First-principles data

tetragonal Ru3 Ta2 (I4/mmm); DFT (r2SCAN); electronic density of states near the Fermi level (within about 0.2 eV): 0.642 states/eV per atom
monoclinic Ga1 Ni4 Ta1 (100) (C2/m), slab thickness = 8.5 Å; vdW-DF2; electronic density of states near the Fermi level (within about 0.2 eV): 0.661 states/eV per atom
Hf2 In5, (100)-oriented slab, ~10 Å thick, outermost In replaced by Zn; hybrid DFT (HSE06); electronic density of states near the Fermi level (within about 0.2 eV): 0.668 states/eV per atom
cubic Mo1 Nb2 Ti1 (110) (F-43m), slab thickness = 9.1 Å; r2SCAN+rVV10; electronic density of states near the Fermi level (within about 0.2 eV): 1.257 states/eV per atom
BaInGa2Ge (C2), (100) surface, 7.2 Å film; DFT (PBEsol) (remark: doubtful); electronic density of states near the Fermi level (within about 0.2 eV): 0.364 states/eV per atom
tetragonal La1 Rh1 Sb2 (100) (P4/nmm), slab thickness = 13.1 Å; rev-vdW-DF2; electronic density of states near the Fermi level (within about 0.2 eV): 0.650 states/eV per atom
trigonal C3 Hf1 Nb1 W1 (P3m1); DFT (r2SCAN); electronic density of states near the Fermi level (within about 0.2 eV): 0.331 states/eV per atom
Nb2Ru3In (P4/mmm); DFT (r2SCAN); electronic density of states near the Fermi level (within about 0.2 eV): 0.826 states/eV per atom
Au1 Ge2 La1 Pd1, (100)-oriented slab, about 9 Å thick, orientation given in the ordered crystal's axes, with silver in place of the outermost gold; BLYP; electronic density of states near the Fermi level (within about 0.2 eV): 0.622 states/eV per atom
La3Y2, (10-11) film, about 9 Å thick ({733} on the underlying cubic axes); HISS; electronic density of states near the Fermi level (within about 0.2 eV): 1.204 states/eV per atom
hexagonal Au1 In1 Zr1 (10-10) (P-62m), slab thickness = 12.4 Å; BEEF-vdW; electronic density of states near the Fermi level (within about 0.2 eV): 0.863 states/eV per atom
orthorhombic C3 Fe1 La3 (001) (Cmcm), slab thickness = 13.6 Å; hybrid DFT (HSE06); electronic density of states near the Fermi level (within about 0.2 eV): 0.283 states/eV per atom; spin polarization P close to the Fermi level: 7.66 %; largest local magnetic moment (spin contribution): 1.828 μ_B
monoclinic In1 Pd4 Pt2 (001) (C2/m), slab thickness = 12.5 Å; DFT (PBEsol); electronic density of states near the Fermi level (within about 0.2 eV): 0.984 states/eV per atom
rhombohedral Cu2 Ga1 Pd1 Sc4 (10-10) (R-3m), slab thickness = 4.0 Å; GAM; electronic density of states near the Fermi level (within about 0.2 eV): 1.236 states/eV per atom
Ti3MoC4 (R-3m), (11-20) surface, 4.6 Å film; hybrid DFT (HSE06); electronic density of states near the Fermi level (within about 0.2 eV): 0.288 states/eV per atom
tetragonal Al1 Ir2 Ti1 Y1 (I-4m2); DFT (r2SCAN); electronic density of states near the Fermi level (within about 0.2 eV): 0.693 states/eV per atom
tetragonal Ir2 Ru1 W3 (101) (P4/mmm), slab thickness = 5.4 Å; HSE12s; electronic density of states near the Fermi level (within about 0.2 eV): 0.630 states/eV per atom
Pt8Ge (I4/mmm), (100) surface, 12.4 Å film; SCAN+rVV10; electronic density of states near the Fermi level (within about 0.2 eV): 0.916 states/eV per atom
CrRh (Cmmm), (100) surface, 8.6 Å film; r2SCAN+rVV10; electronic density of states near the Fermi level (within about 0.2 eV): 1.319 states/eV per atom
Y2Al3Si2 (C2/m), (001) surface, 6.4 Å film; DFT (PBEsol); electronic density of states near the Fermi level (within about 0.2 eV): 0.359 states/eV per atom
tetragonal Fe4 Ni5 (100) (I4/mmm), slab thickness = 15.0 Å; hybrid DFT (HSE06); electronic density of states near the Fermi level (within about 0.2 eV): 0.212 states/eV per atom; largest local magnetic moment (spin contribution): 3.348 μ_B
FeCo3Ni3 (P63/m), (10-10) surface, 11.3 Å film; hybrid DFT (HSE06); electronic density of states near the Fermi level (within about 0.2 eV): 0.158 states/eV per atom; spin polarization P close to the Fermi level: 7.07 %; largest local magnetic moment (spin contribution): 3.333 μ_B
monoclinic Au2 Pd6 Pt1 (100) (C2/m), slab thickness = 8.3 Å; DFT (LDA); electronic density of states near the Fermi level (within about 0.2 eV): 1.733 states/eV per atom
orthorhombic Fe1 Nb2 Ta3 (Cmmm); DFT (r2SCAN); electronic density of states near the Fermi level (within about 0.2 eV): 1.022 states/eV per atom; spin polarization P close to the Fermi level: 9.20 %; largest local magnetic moment (spin contribution): 1.862 μ_B